1. CsF4KO2W (Cm), +3% (001) biaxial strain: PET-OMat-S (machine-learned potential) (remark: doubtful: it relaxed to a cell whose proportions differ from the given one's by over 8%) volume 21.3 Å³ per atom
2. Cu2Ta (P6/mmm): MACE-MPA-0 (machine-learned potential) shear modulus (Hill average) 67.34 GPa, Young's modulus (Hill average) 180.8 GPa, elastic constant C11 309.3 GPa, elastic constant C12 136.2 GPa, elastic constant C13 130.5 GPa, elastic constant C33 307.1 GPa